Calculated properties

A neutral Cl vacancy in BeHf4Zr2Cl12 [P1] was studied in r2SCAN+rVV10, where its net magnetic moment of the vacancy supercell relative to the pristine supercell equals 1 μ_B. V(O)⁰ in Sn3Ta7O20 [Cc] was studied in r2SCAN, where its net magnetic moment of the vacancy supercell relative to the pristine supercell equals -0.37 μ_B. Within HSE06, V(O)⁰ in CsNbTeO6 [P4_122] is found to have a net magnetic moment of the vacancy supercell relative to the pristine supercell of 0.00 μ_B. Within r2SCAN, V(Si)⁰ in Si3C3H4 [C222_1] is found to have a net magnetic moment of the vacancy supercell relative to the pristine supercell of 0.00 μ_B. Within r2SCAN, V(O)⁰ in PbSc4Hf2O12 [P-1] is found to have a net magnetic moment of the vacancy supercell relative to the pristine supercell of 0.00 μ_B. V(In)⁰ in Th16Au15In16 [I-43m] was studied in r2SCAN, where its net magnetic moment of the vacancy supercell relative to the pristine supercell equals 0.00 μ_B. V(O)⁰ in Al2Cr3O12 (aluminium chromate) [Pbcn] was studied in r2SCAN, where its net magnetic moment of the vacancy supercell relative to the pristine supercell equals 2 μ_B. Within r2SCAN, V(Cd)⁰ in ordered Cd0.5Zn0.5GeAs2 [I-4] is found to have a net magnetic moment of the vacancy supercell relative to the pristine supercell of 0.00 μ_B. Within r2SCAN, V(Ce)⁰ in CeTh3O8 [Pm-3m] is found to have a net magnetic moment of the vacancy supercell relative to the pristine supercell of 2 μ_B. V(S)⁰ in Sr2In2S3 [I2_13] was studied in r2SCAN+rVV10, where its net magnetic moment of the vacancy supercell relative to the pristine supercell equals 0.00 μ_B. V(O)⁰ in tri-α-PbO2-type zinc tantalate was studied in r2SCAN, where its net magnetic moment of the vacancy supercell relative to the pristine supercell equals 0.00 μ_B. Within r2SCAN, V(Hf)⁰ in HfZn16 [Cmcm] is found to have a net magnetic moment of the vacancy supercell relative to the pristine supercell of 0.00 μ_B. V(Ag)⁰ in Ba2AgBiTe [P6_3/mmc] was studied in r2SCAN+rVV10, where its net magnetic moment of the vacancy supercell relative to the pristine supercell equals 0.00 μ_B. Within r2SCAN, a neutral Fe vacancy in MnFeRh2 [Fm-3m] is found to have a net magnetic moment of the vacancy supercell relative to the pristine supercell of -6.28 μ_B. V(Ni)⁰ in Ni2Si3 [P6_3/mmc] was studied in r2SCAN, where its net magnetic moment of the vacancy supercell relative to the pristine supercell equals 0.00 μ_B. V(O)⁰ in Pb3Ru3O10 [P23] was studied in r2SCAN, where its net magnetic moment of the vacancy supercell relative to the pristine supercell equals -1.91 μ_B. A neutral W vacancy in WSeS [P-3m1] was studied in r2SCAN+rVV10, where its net magnetic moment of the vacancy supercell relative to the pristine supercell equals 0.00 μ_B. V(N)⁰ in TiRe4N3 [P-6m2] was studied in r2SCAN, where its net magnetic moment of the vacancy supercell relative to the pristine supercell equals 0.00 μ_B. Within r2SCAN, a neutral Pd vacancy in HfTiPd6 [P63/mmc] is found to have a net magnetic moment of the vacancy supercell relative to the pristine supercell of 0.00 μ_B. Within r2SCAN+rVV10, Va(V)⁰ in Mn3VS4 [R-3m] is found to have a net magnetic moment of the vacancy supercell relative to the pristine supercell of 2.97 μ_B. V(O)⁰ in Mn5Sc3Ti4O16 [P2] was studied in r2SCAN, where its net magnetic moment of the vacancy supercell relative to the pristine supercell equals 0.00 μ_B. Within r2SCAN+rVV10, a neutral Ge vacancy in Ag2ZnGeSe4 [I-42m] is found to have a net magnetic moment of the vacancy supercell relative to the pristine supercell of 0.00 μ_B. Within r2SCAN, a neutral O vacancy in Ba7LaMnNb15O48 [P1] is found to have a net magnetic moment of the vacancy supercell relative to the pristine supercell of 2 μ_B. V(N)⁰ in RbHf2N3 [P-3m1] was studied in PBEsol, where its net magnetic moment of the vacancy supercell relative to the pristine supercell equals 0.00 μ_B. Within r2SCAN, V(O)⁰ in SrHf(AsO4)2 [C2/m] is found to have a net magnetic moment of the vacancy supercell relative to the pristine supercell of 0.00 μ_B. A neutral Te vacancy in LiLa2AgTe4 [P-4] was studied in r2SCAN+rVV10, where its net magnetic moment of the vacancy supercell relative to the pristine supercell equals 0.00 μ_B. Within r2SCAN, V(O)⁰ in Ti2GeO6 [P4_2/mnm] (remark: unsure) is found to have a net magnetic moment of the vacancy supercell relative to the pristine supercell of 0.00 μ_B. Within r2SCAN, a neutral Ca vacancy in LiCa2Rh2 [Immm] is found to have a net magnetic moment of the vacancy supercell relative to the pristine supercell of 0.04 μ_B. Va(V)⁰ in Gd4VO4Se4 [C2/m] was studied in r2SCAN, where its net magnetic moment of the vacancy supercell relative to the pristine supercell equals -4.97 μ_B. Within r2SCAN, V(Bi)⁰ in Bi2SnS4 [R-3m] is found to have a net magnetic moment of the vacancy supercell relative to the pristine supercell of 0.97 μ_B. V(O)⁰ in K7Nb8O24 [R3m] was studied in r2SCAN, where its net magnetic moment of the vacancy supercell relative to the pristine supercell equals 0.00 μ_B. V(Si)⁰ in SiC (carborundum) [P6_3] was studied in r2SCAN, where its net magnetic moment of the vacancy supercell relative to the pristine supercell equals 0.00 μ_B.